Simulation summary

Within DFT-r2SCAN, BiRh2Li in Fm-3m, #225 is found to have a volume of 15.6 Å3/atom. Ta3HfHoC5 in Cm, #8 was studied in DFT-PBE, where its shear modulus of elasticity equals 189.5 GPa and its Young modulus equals 458 GPa. xenotime YPO4 was studied in DFT (LDA), where its calculated energy band gap equals 6.01 eV. Experiment gives it a band gap of 8.1 eV. Ir2PaLu in Cm, #8 was studied in DFT-r2SCAN, where its crystallographic density Dx equals 16.11 g/cm3, its E_compound − E_competing phases equals 11 meV per atom, its cohesive energy (E_coh) equals 7.24 eV per atom and its electronic density of states at the Fermi level N(EF) equals 0.83 per eV per atom. Within r2SCAN0, Li5BrF4 in I4/m, #87 is found to have a volume of 10.9 Å3/atom. Within r2SCAN+rVV10, VLiCs2F6 in I4/mmm, #139 is found to have a maximum local magnetic moment of 1.52 μ_B, a saturation magnetisation μ_0M_s of 0.15 T and an energy by which FM order is favored over the best competing order of 0.0 meV per magnetic atom. YRb3Br6 in P21/c, #14 was studied in DFT-HSE06, where its calculated min. direct gap equals 5.87 eV. HoCrTeO6 in P-31c was studied in r2SCAN+U (remark: 4f moments left out), where its maximum local magnetic moment equals 2.42 μ_B, its saturation magnetisation μ_0M_s equals 0.00 T and its energy by which FM order is favored over the best competing order equals -6 meV per magnetic atom.